r²SCAN run on Zr2FeGa3 (No. 194) finished: DOS(EF) = 0.50 per eV per atom
r²SCAN run on YAuZnIn (No. 216) finished: DOS(EF) = 0.27 per eV per atom
r²SCAN run on CeRh2B2C (No. 139) finished: DOS(EF) = 0.33 per eV per atom
r²SCAN run on Cu3CoS4 (P-43m) finished: DOS(EF) = 0.43 per eV per atom
r²SCAN run on Y5ScAl6 (No. 71) finished: DOS(EF) = 0.34 per eV per atom
r²SCAN run on Y5Ir2In (No. 140) finished: DOS(EF) = 0.89 per eV per atom
r²SCAN run on UIrPt4 (F-43m) finished: DOS(EF) = 0.88 per eV per atom
r²SCAN run on V12Ge3As (No. 47) finished: DOS(EF) = 1.30 per eV per atom